Simulation summary

Calculations on Br3 Sn1 in #12 with r2SCAN+D3(BJ) yield a mean first-shell distance at the Br site of 2.468 Å. With rVV10, we obtain for MoGaOBr4 in C2 a mean first-shell distance at the Br site of 2.559 Å. Calculations on Br2 Pt1 Te1 in #11 with r2SCAN+rVV10 yield a mean first-shell distance at the Br site of 2.599 Å. Calculations on Br3 Hg3 N1 in #6 (in the Hg3NI3 lattice) with HSE (remark: doubtful: two programs disagree under PBEsol) yield a mean first-shell distance at the Br site of 2.970 Å.